- CsCdP [P63/mmc]: HSE06 calculated band gap 1.07 eV
- NaCa2CmSe4 [I4/mmm]: r²SCAN calculated band gap 2.36 eV
- boron nitride (BN) [P6₃/mmc]: an optimally tuned hybrid calculated band gap 5.86 eV; vs lab value: band gap = 6.1 eV (h-BN)
- Mg₄CdSe₅ [I4̄]: HSEsol calculated band gap 3.10 eV